Simulation summary

PET-OMat-S (machine-learned potential) gives Sn$_{2}$TiHf$_{3}$ (Fmm2, No. 42) (fixed Hf$_{3}$TiGe$_{2}$ cell) (remark: without LO-TO splitting) a highest zone-center phonon of 336 cm-1.
GGA-PBEsol predicts that HgRb$_{2}$GeSe$_{4}$ (I$\bar{4}$2m, No. 121) (remark: without LO-TO splitting) has a highest zone-center phonon of 264 cm-1.
r²SCAN gives CdPb$_{6}$STe$_{6}$ (R3m, No. 160) (-0.75% equibiaxial strain in (0001)) (remark: without LO-TO splitting) a highest zone-center phonon of 191 cm-1.
GGA-PBEsol predicts that IrB (P6$_{3}$/mmc, No. 194) (remark: without LO-TO splitting) has a highest zone-center phonon of 665 cm-1.